{"formula": "BiBaKI₆", "sg": "P312", "xc": "r2SCAN", "formation energy [eV/atom]": -1.44}
{"formula": "AlGaInN₃", "sg": "Cmc2₁", "xc": "PBEsol", "formation energy [eV/atom]": -0.65}
{"formula": "Ti3IrPdIn3", "sg": "P-6", "xc": "PET-MAD-S 1.6 (machine-learned potential)", "formation energy [eV/atom]": -0.54}
{"formula": "MnNiSi4", "sg": "P4/mmm", "xc": "PBEsol", "formation energy [eV/atom]": -0.37}
{"formula": "BaSr2H3O3Br3", "sg": "R3", "xc": "LDA", "formation energy [eV/atom]": -2.42}
{"formula": "B6P2AsSb3", "sg": "P3m1", "xc": "MS1", "formation energy [eV/atom]": 0.14}
{"formula": "Mn4Fe2SiGe5", "sg": "Immm", "xc": "SevenNet-0 (machine-learned potential)", "formation energy [eV/atom]": -0.17}
{"formula": "Ga₈P₇As", "sg": "R3m", "xc": "PBEsol", "formation energy [eV/atom]": -0.39}